{"formula": "RhZn", "case": "(110) film, about 10 Å thick, with Ni for the outermost Rh", "xc": "r2SCAN", "calculated band gap [eV]": 0.00}
{"formula": "ZnAgPSO3", "sg": "#1", "xc": "PBEsol", "remark": "doubtful", "hole mass (harmonic mean over directions) [m_e]": 2.185}
{"formula": "Sr3Ag2Zn2P4", "sg": "P-3m1", "case": "Sb substituting for P (3-fold site), 1 in 12", "xc": "PET-OMAD-S (machine-learned potential)", "substitution energy [eV]": 0.66}
{"formula": "Cr2ZrS4", "sg": "C2/m", "case": "(001) surface, 5.4 Å film", "xc": "BEEF-vdW", "magnetic moment [μB/atom]": 0.54}
{"formula": "Al5Cu2Ni2Ru", "sg": "#38", "xc": "optB88-vdW", "remark": "doubtful: it includes the strain energy of another functional's geometry", "formation energy [eV/atom]": -0.50}
{"formula": "Mo2WTa", "sg": "#71", "xc": "HSE12s", "calculated band gap [eV]": 0.00}
{"formula": "Sc3Zn9Al2", "sg": "C2/m", "case": "Lu substituting for Sc (12-fold site), 1 in 6", "xc": "PBEsol", "substitution energy [eV]": -0.09}
{"formula": "Ir2In2O7", "sg": "#227", "xc": "PET-OMat-S (machine-learned potential)", "longitudinal speed of sound in a polycrystal [km/s]": 5.579, "transverse speed of sound in a polycrystal [km/s]": 3.015, "elastic Debye temperature [K]": 439.4}